compound	case	method	remark	activation energy of the defect's diffusivity (charge +2, 100 to 400 °C) [eV]	log10 of the diffusivity's Arrhenius prefactor in cm²/s (charge +2, 100 to 400 °C)
an O vacancy in amorphous InGaZnO4 (cooled at 3 K/ps)	168-atom sample no. 6	HSE06 + transition-state theory with r2SCAN prefactors	a learned potential made the glass; not checked against measurements	1.43	-1.4